Calculated properties

PdCu5 [Amm2, orthorhombic] / DFT-r2SCAN / bulk resistivity times mean free path along the axis where the product is largest 9.65 ×10⁻¹⁶ Ω m²
YbPd [Pnma] / DFT-r2SCAN / bulk resistivity times mean free path along the axis where the product is largest 29.8 ×10⁻¹⁶ Ω m²
Zn2In3Ga4 [P-1, triclinic] / DFT-r2SCAN / bulk resistivity times mean free path along the axis where the product is largest 14.8 ×10⁻¹⁶ Ω m²
Sc2CoAl8 [P4/mmm, tetragonal] / DFT-r2SCAN / bulk resistivity times mean free path along the axis where the product is largest 32.5 ×10⁻¹⁶ Ω m²
Y3Zn4Sn2 [C2/m] / DFT-r2SCAN / bulk resistivity times mean free path along the axis where the product is largest 54.1 ×10⁻¹⁶ Ω m²
Sc4AgS2 [Cmcm, orthorhombic] / DFT-r2SCAN / bulk resistivity times mean free path along the axis where the product is largest 50.4 ×10⁻¹⁶ Ω m²
Ti6Al2O [P-3m1, trigonal] / DFT-r2SCAN / bulk resistivity times mean free path along the axis where the product is largest 41.3 ×10⁻¹⁶ Ω m²
Pd15Zn4Bi [P4/mmm, tetragonal] / DFT-r2SCAN / bulk resistivity times mean free path along the axis where the product is largest 15.9 ×10⁻¹⁶ Ω m²
La2RhZnIn [P2_1/m, monoclinic] / DFT-r2SCAN / bulk resistivity times mean free path along the axis where the product is largest 35.5 ×10⁻¹⁶ Ω m²
MgNbNi2 [P4/mmm] / DFT-r2SCAN / bulk resistivity times mean free path along the axis where the product is largest 16.4 ×10⁻¹⁶ Ω m²
La2IrPtIn4 [Amm2, orthorhombic] / DFT-r2SCAN / bulk resistivity times mean free path along the axis where the product is largest 20.3 ×10⁻¹⁶ Ω m²
Ca2ScRhO6 [P21/c] / DFT-r2SCAN / bulk resistivity times mean free path along the axis where the product is largest 40.8 ×10⁻¹⁶ Ω m² / transport spin polarisation -100 %